Calculated properties

Mn$_{2}$Se$_{3}$ (R$\bar{3}$m, no. 166) by r2SCAN+rVV10 → width of hyperbolic range 0.00 eV, mean interband ε2 from 800 to 2500 nm 28
BaBi$_{2}$O$_{5}$ (Cmcm, no. 63) by DFT (r2SCAN) → shear modulus 26.3 GPa, Young's modulus 72.5 GPa, Poisson ratio 0.38, density 7.46 g/cm³, hydrostatic bulk modulus 97.4 GPa, universal anisotropy index 1.4
NiSc$_{6}$Br$_{10}$ (P$\bar{1}$, no. 2) by r2SCAN+rVV10 → electrons per atom (filled shells, Ni 3d) 8.7, band centre from the valence band top (filled shells, Ni 3d) -2.54 eV, electrons per atom (filled shells, Sc 3d) 1.8, band centre from the valence band top (filled shells, Sc 3d) -2.53 eV, electrons per atom (filled shells, Br 4p) 5.4, band centre from the valence band top (filled shells, Br 4p) -4.65 eV
CoNi$_{2}$ZnN (P4/mmm, no. 123) by DFT (r2SCAN) → net magnetic moment 0.35 μB per atom
Pb$_{3}$ZrTi$_{2}$O$_{9}$ (Pmm2, no. 25) by r2SCAN+SOC → valence spin splitting 13 meV, valence spin splitting coefficient α 0.40 eV Å, conduction spin splitting 2 meV, conduction spin splitting coefficient α 0.10 eV Å
MgAg$_{2}$Zn$_{3}$ (C2/m, no. 12) by DFT (r2SCAN) → resistivity times mean free path along worst axis 11.8 ×10⁻¹⁶ Ω m²
Ti$_{3}$NbGe$_{2}$C$_{2}$ (P3m1, no. 156) by DFT (r2SCAN) → field gradient Vzz (Nb) 1.04 ×10²¹ V/m², field gradient's asymmetry (Nb) 0.00, quadrupole coupling size (Nb) 8.08 MHz, highest NQR line (Nb) 1.35 MHz
K$_{3}$NaTe$_{4}$ (Immm, no. 71) by r2SCAN+rVV10 → volume 40.2 Å³ per atom
Fr4Pa3O10 (I4/mmm) by DFT (r2SCAN) → net magnetic moment 0.00 μB per atom
SrHf2S4 (Cmcm) by DFT (r2SCAN) → field gradient Vzz (Sr) 4.89 ×10²¹ V/m², field gradient's asymmetry (Sr) 0.30, quadrupole coupling size (Sr) 36.1 MHz, highest NQR line (Sr) 5.97 MHz, field gradient Vzz (Hf) -8.04 ×10²¹ V/m², field gradient's asymmetry (Hf) 0.78
ScRhAs (P$\bar{6}$2m, no. 189) by DFT (r2SCAN) → interband ε2 (0.5 eV) 32, interband ε2 (0.75 eV) 17, interband ε2 (1 eV) 12, interband ε2 (1.25 eV) 14, interband ε2 (1.5 eV) 16, interband ε2 (2 eV) 14
TiNiPdCu (I$\bar{4}$m2, no. 119) by DFT (r2SCAN) → interband ε2 (3 eV) 21, interband ε2 (5 eV) 7.4
Na$_{3}$GaF$_{6}$ (R$\bar{3}$, no. 148) by DFT (r2SCAN) → electron density of states mass 0.58 m_e, effective density of conduction states at 300 K 1.1e+19 per cm³, distance to the next conduction band 4.49 eV, distance to the next valence band 0.00 eV
TlSrAsS4 (P21/m) by r2SCAN+rVV10 shifted to the HSE06 gap → calculated onset above band gap 0.56 eV, onset of direct absorption at 10 per μm 3.53 eV, direct absorption at 589 nm 0.00 per μm, efficiency of an ideal solar cell 0.5 μm thick by direct absorption 3.5 %
W$_{3}$MoTe$_{2}$Se$_{4}$S$_{2}$ (P3m1, no. 156) by r2SCAN+rVV10 → nearest neighbours (Mo–S) 2.44 Å, nearest neighbours (W–Se) 2.53 Å, nearest neighbours (W–Te) 2.69 Å
MgVNi$_{14}$ (P4/mmm, no. 123) by DFT (r2SCAN) → net magnetic moment 0.45 μB per atom